Computed values

Compound, Symmetry, Method, Result
NH4(HF)7F, P21/c, r²SCAN+rVV10 shifted to the HSE06 gap, refractive index in the long-wavelength limit 1.33; high-frequency dielectric constant ε∞ 1.77; refractive index at 589 nm 1.33; long-wavelength birefringence 0.015; double refraction for 589 nm light 0.015; reciprocal dispersive power 130
TaFeCoZn, F-43m, DFT (r2SCAN), number of electrons in occupied 3d states per Zn atom 9.9; centre of gravity of the occupied Zn 3d states with respect to the Fermi energy -7.10 eV
KHF, C2/m, r²SCAN+rVV10, mean Bader basin volume V_Bader of K 19.8 Å3; mean Bader basin volume V_Bader of H 9.0 Å3; mean Bader basin volume V_Bader of F 18.0 Å3
Rb2PdMoS4, Fddd, r²SCAN+SOC, valence-band spin-splitting energy 0.00 meV; linear spin-splitting coefficient for holes 0.00 eV Å; conduction-electron spin splitting 0.00 meV; spin-splitting parameter α of the conduction band 0.00 eV Å